When ScCo3B2 (P6/mmm, hexagonal) (+3% strain applied along the [11-20] axis) is calculated with TM, the electronic DOS in a window of about ±0.2 eV centered on the Fermi energy is 0.539 states/eV per atom, the strain energy Es is 7.948 meV/atom and the applied uniaxial stress (σ > 0 for tension) is 8.415 GPa.

We ran DFT-LDA on SbTe2 (C2/m, monoclinic) (remark: without LO-TO splitting) and found that its highest Γ-point phonon frequency is 158 1/cm.

When VSn2I6 (C2/m, monoclinic) is calculated with rVV10, the harmonic average of the effective mass of holes over crystal directions is 0.930 m0, the Hill-averaged shear modulus GH is 7.40 GPa, the VRH Young's modulus is 19.50 GPa, the largest local magnetic moment (spin contribution) is 2.752 μ_B and the Poisson's ratio (Hill) is 0.318.

We ran N12 on Ge2TeS2 (Cc, monoclinic) and found that its V/N is 36 Å³ per atom.